Calculated properties

Q: What does r²SCAN+rVV10 give for W2S3Se (P3m1, #156)?
A: The calculated largest gap near E_F is 0.919 eV and the calculated energy of the lowest unoccupied state relative to the highest occupied state is 0.919 eV.

Task: estimate the r²SCAN result for SnGeO4 (100) (P-421m, #113) (4.6 Å thick).
Answer: EA 5.76 eV

Q: What does PET-OMat-S (machine-learned potential) give for Ga3InSbP3 (R3m, #160)?
A: The formation energy per atom is -0.24 eV per atom.

Task: estimate the GGA-PBEsol result for θ-TaN (11-20) (P-6m2, #187) (13.2 Å thick).
Answer: electron work function 4.51 eV
Measurements on TaN (phase not stated) find a work function of 4.3 eV (film, approximate, gate metal).

Task: estimate the SevenNet-l3i5 (machine-learned potential) result for Mo3CrC2N2 (P-6m2, #187).
Answer: Voigt–Reuss–Hill shear modulus 98.20 GPa, aggregate Young's modulus Y (VRH) 269.8 GPa, elastic stiffness coefficient c11 505.4 GPa, elastic stiffness coefficient c12 279.7 GPa, elastic stiffness coefficient c13 232.9 GPa and elastic stiffness coefficient c33 733.0 GPa

Task: estimate the PBE+D3(BJ) result for Sb4S3Te3 (Cm).
Answer: mean interlayer spacing ⟨d⟩ 9.544 Å

Q: What does r²SCAN give for a neutral tantalum-on-silver antisite in intermetallic Ta2Ag (Cmmm, #65) (Ag-rich environment, 36 atoms per supercell)?
A: The defect formation energy is -1.17 eV.

Q: What does r²SCAN+D3(BJ) give for an isolated sheet of SnGeSSe3 (Pm, #6) (2L)?
A: The cleavage energy E_cl is 0.32 J/m2.